Computed values

Q: What does r²SCAN give for Ni$_{3}$SnTe$_{2}$ [P6$_{3}$/mmc]?
A: The maximum on-site magnetic moment is 0.58 μB, the magnetization is 0.00 T, the absolute DOS spin polarization at E$_{F}$ is 0.0 % and the energy change from FM to the most stable non-FM ordering is -21 meV per magnetic atom.

Task: estimate the r2SCAN+rVV10 result for a (0001)-oriented CsAs$_{4}$O$_{6}$I surface [P6/mmm].
Answer: semilocal ionization energy 6.19 eV and CBM depth below vacuum (semi-local functional) 3.17 eV

Q: What does r2SCAN with spin-orbit coupling, ΔSCF give for SrLu$_{2}$O$_{4}$ [Pnma] (ion: Sb3+)?
A: The Sb³⁺ Stokes shift is 1.41 eV.

Q: What does golden rule on k·p from HSE with spin-orbit coupling, exact exchange interpolated by composition give for In4As3Sb at −1% strain?
A: The coefficient of radiative recombination (B) is 0.171 10⁻¹⁰ cm³/s.

Task: estimate the r²SCAN result for interstitial H in Sc3Mg2Hf2Al13 [P4/mmm].
Answer: binding energy (BE) of one additional H atom 0.09 eV, ΔV$_{rel}$(H_i) -0.8 Å^3 and change in total magnetic moment of the cell on adding one H atom 0.00 μB

Task: estimate the r2SCAN+rVV10 result for GdOI [Pmmn].
Answer: magnetization M 0.0 μB per atom

Q: What does HSE (25% exact exchange in Si, 33% in Ge) defect energies in mass action give for Ge, doped with 10^20.08 cm⁻³ Ga, grown at 825 °C (remark: an upper limit)?
A: The common logarithm of the compensating charge per cubic centimetre is 12.

Q: What does Quantum ESPRESSO (PBE, equivalent core) give for the dimerized H$_{2}$N–Si(NH)–Si–SH surface strained by +1%?
A: The left-atom Si 2p BE shift is 0.75 eV and the Si 2p binding energy shift of the right atom is 0.43 eV.